DFT results

Crystal & Space group & System & Theory & Remark & ZPE-uncorrected E$_{bind}$(C_i–vacancy) with attraction taken as positive [eV] & Energy released when the vacancy captures an interstitial C atom (positive if exothermic, with r²SCAN zero-point correction) [eV] \\
\hline
TiAlN$_{2}$ & I4$_{1}$/amd & carbon trapped by the titanium vacancy, C–N coordination 1, one Al on the Ti sublattice, N host atoms displaced off their sites & r²SCAN+rVV10 on rescaled r²SCAN geometries & not checked against measurements; a site further from the vacancy may bind it more; the lone vacancy reconstructs, with one Al atom moved from its own site to a site of Ti & 0.03 & 0.03 \\